At3 In1 in #12, free-standing 2D crystal, number of layers: 2 / HSE06+D3 / calculated lowest direct band-gap energy E_dir: 2.125 eV / hole effective mass (harmonic mean over directions): 0.488 m_e
Ga2AlP3 in Cc, (010) surface, 5.8 Å film / HSEsol / calculated lowest direct band-gap energy E_dir: 1.230 eV
Pb5 S1 Se3 Te1(100) in #107, 8.7 Å thin film / BLYP / calculated lowest direct band-gap energy E_dir: 1.094 eV
3R-tungsten(IV) sulfide, free-standing 2D crystal, number of layers: 2 / HSE06+D3(BJ) / calculated lowest direct band-gap energy E_dir: 2.270 eV; vs experiment: bulk WS2 (3R, R3m): smallest direct gap = 2.06 eV (77 K, A exciton transition energy, exciton binding not added)